The Co_{Hf} defect in monoclinic hafnium dioxide (total magnetic moment 5 μB for q = 0 and 4 μB for q = -1) was studied in r²SCAN (remark: the same atoms are lower as another defect; the spin is unsure; such values missed their lab check), where its relaxation energy in charge state 0, from the equilibrium geometry of charge state -1 equals 0.61 eV, its Huang–Rhys factor on the q = 0 potential energy surface, starting from the q = -1 structure equals 13, its ħω_eff, charge state q = 0, along the 0/-1 configuration coordinate equals 34 meV, its relaxation energy in charge state -1, from the equilibrium geometry of charge state 0 equals 0.66 eV, its Huang–Rhys factor on the q = -1 potential energy surface, starting from the q = 0 structure equals 14 and its ħω_eff, charge state q = -1, along the 0/-1 configuration coordinate equals 35 meV.